DFT results

| Crystal | Space group | Case | Theory | Result |
|---|---|---|---|---|
| rhombohedral PbCdSeTe(11-20) | R3m, #160 | 6.5 Å film | HSE06@PBE | calculated electronic band gap 2.23 eV |
| monoclinic HfTa3Nb2N6 | Cm, #8 | - | r2SCAN meta-GGA | electronic density of states near the Fermi level (within about 0.4 eV) 0.291 states/eV per atom |